| crystal | space group | case | functional | remark | E_form [eV per atom] | experiment |
|---|---|---|---|---|---|---|
| tantalum(V) oxide (Ta₂O₅) | Cm | - | PBE+rVV10L | doubtful: it includes the strain energy of another functional's geometry | -2.84 | Ta2O5 (phase not stated): formation enthalpy -486 kcal/mol (298 K) |
| HfNb₅N₆ | P-6m2 | - | SevenNet-l3i5 (machine-learned potential) | - | -1.19 | - |
| PtCu₄ | Immm | - | MACE-MPA-0 (machine-learned potential) | - | -0.08 | - |
| FeCo₂Pt | Pmmm | - | PBEsol | - | -0.03 | - |
| lithium metagermanate (Li₂GeO₃) | Cmc2₁ | - | PBEsol | - | -2.03 | - |
| GaAlP₂ | Pmc2₁ | - | PBE+D3 | doubtful: it includes the strain energy of another functional's geometry | -0.61 | - |
| RuPt | P-6m2 | - | PET-OMat-S (machine-learned potential) | - | 0.12 | - |
| BiGaO3 | R3c | - | PBEsol+D3 | doubtful: it includes the strain energy of another functional's geometry | -1.66 | - |
| Bi₂SbAsSe₃Te₃ | Pm | - | LDA | doubtful: it includes the strain energy of another functional's geometry | -0.18 | - |
| Ga3As2Sb | Imm2 | - | MACE-MPA-0 (machine-learned potential) | - | -0.27 | - |
| Pb₂CGe | R3m | - | PET-OMat-S (machine-learned potential) | - | 0.44 | - |
| Sn2S3Se | Cm | sheet, 1 layer | LDA | doubtful: it includes the strain energy of another functional's geometry | -0.42 | - |
| Sb2SSeTe | R3m | sheet, 1 layer | PBE+D3(BJ) | - | -0.13 | - |
| Y₂ScAlN₄ | R3m | - | LDA | doubtful: it includes the strain energy of another functional's geometry | -2.11 | - |
| Nb4TaC4N | Amm2 | - | r2SCAN | doubtful: it includes the strain energy of another functional's geometry | -0.50 | - |
| B1 silver(I) chloride | - | - | r2SCAN | doubtful: it includes the strain energy of another functional's geometry | -0.61 | formation enthalpy -127.1 kJ/mol (298 K) |